Calculations on VAl (P4/mmm) (no spin) with r²SCAN yield a theoretical band gap of 0.00 eV.
Calculations on the Co2Ge3SbO12 (10-1) surface (P21) with r2SCAN+U yield an adsorption energy of H on an anion of -2.58 eV.
With r²SCAN, we obtain for Fe3Pt13 (Amm2) a density of 18.80 g/cm³, an energy above competing phases of 97 meV/atom, a cohesive energy of 5.64 eV/atom and a states at Fermi level of 0.78 per eV per atom.
Calculations on the Zr2Re3Os (01-15) surface (R-3) with r²SCAN yield a surface energy of 2.98 J/m².
Calculations on As3Se4 (C2/m) with r2SCAN+D4 yield a net magnetic moment of 0.00 μB per atom.
Calculations on the ordered Mg0.25Zn0.75Te (211) surface (P-43m) with r²SCAN yield a surface energy of 0.48 J/m².
Calculations on SrBeBiH (P-3m1) with r²SCAN yield a net magnetic moment of 0.00 μB per atom.
Calculations on Zr12Ni13Si11 (Pm) with r²SCAN yield a bulk modulus of 172 GPa.
Calculations on La2Pd2Pb (P4/mbm) with r²SCAN yield a bulk modulus of 76 GPa.
With r²SCAN, we obtain for MnTiN2 (P4/nmm) a formation energy of -1.25 eV per atom.
With HSE06, as a correction to r2SCAN, we obtain for the (10-10) surface of CuZn10GaS12 (P31m) (against: water) an ionisation energy by HSE06 of 5.53 eV and an electron affinity by HSE06 of 3.73 eV.
With r²SCAN, we obtain for Ca3YO3N (I-42m) a volume of 14.2 Å³ per atom.
Calculations on N_O in high-temperature hexagonal BaAl2O4 with r2SCAN, against HSE06's band edges yield a defect's donor level, below the conduction-band bottom of 4.14 eV, a depth of N's deepest level of 2.80 eV and a defect's acceptor level, above the valence-band top of 2.81 eV.
With r²SCAN, we obtain for Bi2NiGeO6 (R3) a formation energy of -1.40 eV per atom.
Calculations on Mg3Be2Mo2N6 (P-3m1) with r²SCAN yield a density of 5.30 g/cm³, an energy above competing phases of 0 meV/atom and a cohesive energy of 5.18 eV/atom.
Calculations on Cs3RbLi3Te3 (P4/nmm) with r2SCAN+rVV10 yield a shear modulus of 7 GPa and a Young's modulus of 18 GPa.